{"compound": "intermetallic RuNi4Al5", "space_group": "P4/m, no. 83", "method": "DFT (LDA)", "density of electronic states g(E) within roughly 0.2 eV on either side of the Fermi level [states/eV per atom]": 0.437}
{"compound": "chromium titanium niobium nitride Cr2TiNbN4", "space_group": "P1, no. 1", "system": "nitrogen-site chlorine (site 5 of 8), 1 in every 16 substituted", "method": "DFT-PBEsol", "degree of spin polarisation around E_F [%]": -4.42, "largest atomic spin magnetic moment [μB]": 2.103}
{"compound": "calcium nickel silver germanide CaNiAgGe", "space_group": "P4/nmm, no. 129", "system": "(101) slab, 11.0 Å thick film", "method": "optB86b-vdW", "remark": "doubtful: it includes the strain energy of another functional's geometry", "surface formation energy [J/m^2]": 0.74}
{"compound": "PbI2", "space_group": "P3m1", "measured": "PbI2 (hexagonal, P-3m1): band gap 2.32 eV (298 K)", "method": "DFT-HSE06", "theoretical electronic band gap [eV]": 2.94}
{"compound": "In6NP3As2", "space_group": "Cm, no. 8", "system": "neutral phosphorus monovacancy (site 2 of 3), calculated in a cell of 36 atoms", "method": "DFT-r2SCAN", "theoretical energy separation between the highest filled and lowest empty states [eV]": 0.000}
{"compound": "ordered Al0.375In0.625P", "space_group": "C2/m, no. 12", "method": "DFT-PBEsol", "theoretical electronic band gap [eV]": 0.00}
{"compound": "In4GaAs5", "space_group": "R3m", "system": "(11-20) surface, 6.4 Å film", "method": "LAK", "ionization potential (IP) [eV]": 5.20}
{"compound": "CePd2Al3In5", "space_group": "Cm", "method": "DFT-PBEsol", "mass density [g/cm³]": 7.396, "nearest-neighbor distance averaged over all atoms [Å]": 2.677, "lattice constant a [Å]": 12.16, "cell length b [Å]": 4.676, "unit-cell edge length c [Å]": 9.388, "interaxial angle β in the conventional cell [deg]": 122.0}
{"compound": "BaRuSbO6", "space_group": "P312", "system": "neutral O vacancy, 27-atom cell, from the pure elements", "method": "DFT-PBEsol", "defect formation energy [eV]": 3.15}
{"compound": "tantalum manganese sulfide TaMn2S6", "space_group": "C2/m, no. 12", "system": "nanosheet, 1 monolayer", "method": "PBEsol+SOC", "density of electronic states g(E) within roughly 0.2 eV on either side of the Fermi level [states/eV per atom]": 0.394, "largest atomic spin magnetic moment [μB]": 2.585, "max. abs. orbital moment on a single atom [μB]": 0.007}
{"compound": "titanium vanadium carbide TiVC2", "space_group": "P63/mmc, no. 194", "system": "(11-20) slab, 7.4 Å thick film", "method": "SevenNet-l3i5 (machine-learned potential)", "surface formation energy [J/m^2]": 2.46}
{"compound": "TiSiGe", "space_group": "Fdd2, no. 43", "system": "(010) slab, 6.5 Å thick film", "method": "DFT-r2SCAN", "nearest-neighbor distance averaged over all atoms [Å]": 2.595, "distance between the top and bottom atomic planes of the slab [Å]": 4.558, "shortest interatomic distance d_min [Å]": 2.569}
{"compound": "SrRh2SiAs", "space_group": "I4mm, no. 107", "system": "(100) slab, 8.2 Å thick film", "method": "MS-B86bl", "remark": "doubtful: it includes the strain energy of another functional's geometry", "surface formation energy [J/m^2]": 1.10}
{"compound": "Y4InSe3", "space_group": "I4/mmm", "method": "r2SCAN+rVV10", "density of electronic states g(E) within roughly 0.2 eV on either side of the Fermi level [states/eV per atom]": 0.263}
{"compound": "rubidium hydrosulfide", "space_group": "Cmcm, no. 63", "system": "(100) slab, 7.3 Å thick film", "method": "MS1", "electron affinity χ [eV]": 0.93}
{"compound": "intermetallic MoAl4", "space_group": "Cm, no. 8", "system": "aluminum-site bismuth (site 4 of 7), 1 in every 24 substituted", "method": "r2SCAN+D3(BJ)", "substitutional energy [eV]": 1.40}
{"compound": "SrSe3", "space_group": "P-421m", "method": "DFT-PBEsol", "cell volume per atom [A^3/atom]": 24.7}
{"compound": "Sr2TiRuO6", "space_group": "Fm-3m", "method": "SevenNet-0 (machine-learned potential)", "longitudinal wave velocity of the polycrystalline aggregate [km/s]": 6.689, "polycrystalline transverse sound velocity [km/s]": 3.566, "elastic-constant Debye temperature T_D [K]": 512.3}
{"compound": "Ga3Al3NAs5", "space_group": "Pm, no. 6", "system": "neutral nitrogen on the gallium site (site 1 of 3), calculated in a cell of 24 atoms", "method": "HISS", "density of electronic states g(E) within roughly 0.4 eV on either side of the Fermi level [states/eV per atom]": 0.046}
{"compound": "intermetallic Zr4PdAg", "space_group": "P4/mmm, no. 123", "system": "neutral palladium on the silver site, calculated in a cell of 24 atoms", "method": "DFT-HSE06", "density of electronic states g(E) within roughly 0.4 eV on either side of the Fermi level [states/eV per atom]": 0.497}
{"compound": "potassium zinc phosphide KZnP", "space_group": "P63/mmc, no. 194", "method": "DFT-HSE06", "theoretical direct band gap [eV]": 1.640}
{"compound": "CoRuP2", "space_group": "P21/m", "method": "MACE-MPA-0 (machine-learned potential)", "bulk modulus K [GPa]": 174}
{"compound": "calcium scandium selenide Ca2Sc3Se6", "space_group": "C2/m, no. 12", "method": "SG4", "density of electronic states g(E) within roughly 0.4 eV on either side of the Fermi level [states/eV per atom]": 0.314}
{"compound": "Zr4C2NO", "space_group": "R-3m, no. 166", "system": "neutral nitrogen monovacancy, 32-atom host supercell, chemical potentials taken from the elemental phases", "method": "DFT-PBEsol", "defect formation energy [eV]": 3.12}